First-principles data

## (1 0 0)-oriented K3OBr surface in #127, 7.3 Å thick
HISS results
remark: doubtful: it includes the strain energy of another functional's geometry
surface energy: 0.25 J/m²

## (1 1 0)-oriented Bi2In6Au surface in #10, 7.6 Å thick
HSE06 results
remark: doubtful: it includes the strain energy of another functional's geometry
surface energy: 0.30 J/m²

## (1 0 0)-oriented Sn4PbS5 surface in #79, 18.3 Å thick
PBEsol results
surface energy: 0.19 J/m²

## (1 1 0)-oriented GaFeV surface in #107, 14.1 Å thick
PBEsol results
surface energy: 2.03 J/m²

## (1 1 0)-oriented Al5AgTi4 surface in #123, 4.0 Å thick
vdW-DF3-opt1 results
remark: doubtful: it includes the strain energy of another functional's geometry
surface energy: 1.73 J/m²

## Zr2RuGa3 in P63/mmc, (10-10) surface, 9.0 Å film
r2SCAN results
surface energy: 1.57 J/m²

## (10-10)-oriented In3AgPt2Y3 surface in #189, 6.7 Å thick
PBEsol results
surface energy: 1.49 J/m²

## Sc2Sb in P4/nmm, (101) surface, 14.7 Å film
PET-OMat-S (machine-learned potential) results
surface energy: 1.25 J/m²